PBEsol run on TiAs (space group P63/mmc), +2% biaxial strain in the (0001) plane finished: mean density of states in a window of roughly ±0.2 eV centred on E_F = 0.494 states/eV per atom
PET-OMat-S (machine-learned potential) run on AuAlTe2 (space group P-3m1, no. 164) finished: formation energy from the elements = -0.11 eV per atom
PBE+D4+U run on Cs2CuAlI6 (space group Fm-3m, no. 225) finished: average volume per atom = 36.5 Å3/atom
PBEsol run on Ba2LaTaO6 (space group C2/m, no. 12) finished: calculated E_g (direct) = 3.746 eV
rev-vdW-DF2 run on Ca3SnI8 (space group P3m1, no. 156), +1% isotropic strain within the (0001) plane finished: out-of-plane strain ε_⊥ for the (0001) orientation = -0.839 %
PET-OMAD-S (machine-learned potential) run on Pt2Ge3 (space group Pnma, no. 62), +2.4% strain applied along the [001] axis finished: average volume per atom = 17.4 Å3/atom
PBEsol run on fluorite-type CoSi2 (space group Fm-3m, no. 225), +2% isotropic strain within the (001) plane finished: mean density of states in a window of roughly ±0.2 eV centred on E_F = 0.349 states/eV per atom, ⟨v_F⟩ = 7.296 10⁵ m/s, strain energy = 7.274 meV atom⁻¹, direction-averaged in-plane stress σ_ip (positive for tension) = 4.670 GPa
revTPSS run on LiAgSn2 (space group P-3m1, no. 164), P = 0.5 GPa finished: mean density of states in a window of roughly ±0.2 eV centred on E_F = 0.378 states/eV per atom, ⟨v_F⟩ = 9.686 10⁵ m/s
HSE06@PBE run on HfSiO4 (space group P-3m1), on the lattice of GeSiO4 finished: calculated E_g (direct) = 5.376 eV
PBE run on B82 Ni2In, P = 6 GPa finished: a-axis length = 4.257 Å, lattice parameter c = 5.172 Å, ρ = 9.499 g/cm³, mean nearest-neighbor separation = 2.501 Å, minimum first-shell distance around In = 2.458 Å, maximum first-shell bond length around indium = 2.777 Å [observed: Ni2In (β, Ni2In type, P63/mmc) at ambient pressure: a = 4.179, c = 5.131 Å]
PBE run on ordered In0.5Ga0.5Te (space group I222, no. 23), -1% strain applied along the [100] axis finished: maximum first-shell bond length around gallium = 3.631 Å, ⟨ε_⊥⟩ = 0.270 %
SevenNet-l3i5 (machine-learned potential) run on LiAgTa2O6 (space group R3, no. 146) (remark: without LO-TO splitting) finished: top zone-centre optical mode = 886 1/cm